First-principles data

| Formula | Case | Functional | Remark | Result |
|---|---|---|---|---|
| normal-density amorphous SiO₂ generated by bond switching | one CO2 molecule, at one cell's bottleneck, in a ring of 8 Si and 8 O atoms, centred 2.42 Å from the nearest atom of the undisturbed glass, closest contact O to O 2.63 Å, at the transition state | r2SCAN+rVV10 | the glass is a bond-switching model | Bader charge of the molecule -0.02 e; longest bond length in the molecule 1.168 Å; largest displacement of an atom of the glass 0.28 Å; strain energy of the glass 0.14 eV |
| amorphous organosilicate dielectric (SiCOH) averaging 0.67 methyl groups per silicon atom (simulated as Si₂₇C₁₈O₄₅H₅₄) | one NO molecule, most stable site in a single supercell, center 3.09 Å from the nearest unperturbed host atom, shortest guest–host distance d(O–H) = 2.63 Å, static | r2SCAN+rVV10 | the glass is a bond-switching model; the search can miss sites where the gas takes an electron or reacts | Bader charge of the molecule -0.02 e; share of the free molecule's spin that stays on it 0.97; bond length in the molecule 1.164 Å; largest displacement of an atom of the glass 0.17 Å; strain energy of the glass 0.00 eV |